Task: estimate the r2SCAN molecular dynamics result for the recoil ejection of SiCl from the surface of Cl-modified Si(100) (6.8 Cl atoms/nm² added to the clean p(2×2) buckled-dimer surface) (1.18 nm² cell, 0 K, one simulation of a 9.526 eV kick along the outward normal to the whole SiCl unit, which is anchored by 3 Si-Si bonds and whose Si sits 1.94 Å below the top atom).
Answer: Δz of SiCl at 120.14 fs 3.53 angstrom and Δz of SiCl at 153.33 fs 4.01 angstrom

Task: estimate the r2SCAN+rVV10//rev-vdW-DF2 result for the surface step WO2Cl2* + Al* → WO2Cl* + AlCl* on the (110) face of tungsten (remark: the same calculation in rev-vdW-DF2 missed its lab check; a pose with a barely broken bond is lower; the barrier may be too low, as DFT didn't follow the whole path).
Answer: barrier height from the separately adsorbed reactants 0.35 eV

Task: estimate the harmonic transition-state theory on optB88-vdW//rev-vdW-DF2 result for the reaction cyclo[C(CH2CH3)(SiH2)CHCHCHCH]* → cyclo[C(CH2CH3)(SiH)CHCHCHCH]* + H* on Ni-terminated δ-Ni2Si(100) (axes b < a < c) (remark: the same calculation in rev-vdW-DF2 missed its lab check on barriers).
Answer: log10 of the rate constant of the forward reaction in s⁻¹ at 200 °C 11.2, log10 of the rate constant of the forward reaction in s⁻¹ at 300 °C 11.6, log10 of the rate constant of the forward reaction in s⁻¹ at 400 °C 12.0 and log10 of the site-normalized backward rate constant in s⁻¹ at unit coverages, 300 °C 11.7

Q: What does r2SCAN + defect scattering theory give for interstitial Ru in Ru2Al3 (space group I4/mmm) (remark: not checked against measurements)?
A: The Δρ_0,avg/c in the dilute limit is 62.3 μΩ cm per at.%, the dilute-limit defect resistivity per at.% for current along a is 36.3 μΩ cm per at.% and the c-axis residual resistivity per atomic percent in the dilute limit is 114 μΩ cm per at.%.

Task: estimate the r2SCAN result for an O atom (bonded to 1 In and 2 Ga; 3.39 Å from the defect) at an O vacancy holding two H (charge +2; as one H on metal and a hydroxyl; the missing O was bonded to 3 In and 1 Zn; nearest metals Zn at 1.7 Å, In at 2.2 Å, In at 2.3 Å, In at 2.5 Å and Zn at 3.0 Å) in InGaZnO4 in the amorphous state (remark: such values missed their lab check; a learned potential made the glass).
Answer: nuclear quadrupole coupling constant C_Q of ¹⁷O 4.62 MHz and EFG tensor asymmetry 0.51

Task: estimate the optB88-vdW//rev-vdW-DF2 result for the elementary step cyclo[CH2CH2CH2CHCH2CH2CHCH]* → 1,5-COD* + H* over Cu(111) (cod: 1,5-cyclooctadiene) (remark: not checked against measurements).
Answer: surface reaction energy ΔE, each adsorbate in its own cell -0.13 eV

Task: estimate the r2SCAN+rVV10 result for the reaction AlMe3 → C3H8Al* + H* (by C-H scission; AlMe3 = trimethylaluminium) on bare Ru(0001) (1.01 nm² cell) (remark: this method missed its lab check on barriers; a lower path may exist).
Answer: activation energy E_a referenced to the adsorbed state 0.58 eV and apparent barrier (transition state vs. separated reactants) -1.72 eV

Q: What does HSE06 give for C on Si's site next to O on C's site in 4H-SiC (space group P63mc) (in its lowest form at each charge) (remark: not checked against measurements)?
A: The E_f(strained) − E_f(unstrained) for q = +1 at E_F = E_VBM, hydrostatic ΔV/V_0 = -1.5% is -178 meV, the E_f(strained) − E_f(unstrained) for q = +1 at E_F = E_VBM, hydrostatic ΔV/V_0 = +1.5% is 170 meV, the formation enthalpy change of the defect in charge state +1 with -2% equibiaxial strain in the (001) plane, Fermi energy at the valence-band edge is -226 meV, the formation enthalpy change of the defect in charge state +1 with +2% equibiaxial strain in the (001) plane, Fermi energy at the valence-band edge is 305 meV, the formation enthalpy change of the defect in charge state +1 with uniaxial loading along [100] to -1% strain, preferred orientation, Fermi energy at the valence-band edge is -110 meV and the formation enthalpy change of the defect in charge state +1 with uniaxial loading along [100] to +1% strain, preferred orientation, Fermi energy at the valence-band edge is 20 meV.

Q: What does ωB97M-V//ωB97X-D3(BJ) give for the Cl⁻ + CH2Br⁺ ion-pair channel of gas-phase CH2ClBr under electron impact (remark: not checked against measurements)?
A: The thermochemical reaction threshold ΔE(0 K) is 8.38 eV.

Task: estimate the r2SCAN ΔSCF on r2SCAN+rVV10 geometries result for a surface Mo atom (bonded to H and 10 Mo, and to Si of the adsorbate; level with the adsorbate-free surface's top heavy atom; one of 4 alike) beside the adsorbed product of the step Si2H6 → SiH3* + SiH3* on clean Mo(110) (surface concentration Γ = 0.89 nm⁻²) (remark: its lab check passed, but had no case like this; the product may have lower forms).
Answer: E_B(Mo 3d5/2) (E_F = 0, calibrated to one experimental line) 227.65 eV, Mo 3d5/2 binding energy shift relative to the substrate peak -0.24 eV, Mo 3d5/2 initial-state shift vs. the substrate line -0.21 eV and final-state (screening) contribution to the Mo 3d5/2 binding energy shift from the substrate line -0.03 eV

Task: estimate the optB88-vdW//rev-vdW-DF2 result for the surface step TaCl* + H* → Ta* + HCl* over Si-terminated TaSi2(10-12) (remark: the same calculation in rev-vdW-DF2 missed its lab check).
Answer: barrier height from the separately adsorbed reactants 3.04 eV

Q: What does r2SCAN-D4//ωB97X-D3(BJ) give for gaseous WF3Cl (name: chlorotrifluorotungsten) (remark: not checked against measurements; a ground state's spin is unsure)?
A: The ionisation energy (vertical) is 9.10 eV, the adiabatic ionization potential is 8.32 eV, the electron affinity at the fixed neutral geometry is 1.56 eV and the adiabatic electron affinity is 2.12 eV.